At the rev-vdW-DF2 level, COOH on Ru(0001) (remark: this method missed its lab check) shows an E_f [H2O(g)/CH4(g)/H2(g) reference] of 1.01 eV.